First-principles data

compound & space group & system & method & remark & result \\
\hline
ZrVTi₂Si₄ & Pmmm & - & DFT-r2SCAN & - & density ρ 4.866 g cm⁻³; average nearest-neighbor distance 2.576 Å; cell length a 3.610 Å; b-axis lattice constant 4.385 Å; c lattice constant 7.551 Å; mean V-site bond distance (CN = 12) 2.735 Å \\
CdAlBr₅ & Immm & - & optB88-vdW & without LO-TO splitting & highest phonon wavenumber at q = 0 (without LO–TO splitting) 294 1/cm \\
Sc₅HfAg₄ & P4/mmm & - & PET-OMat-S (machine-learned potential) & - & atomic volume 20.9 Å³ per atom \\
W3MoSe6Te2 & Pmm2 & +6.75% shear strain between [010] and [001] & rev-vdW-DF2 & doubtful & effective mass of electrons 0.77 m0 \\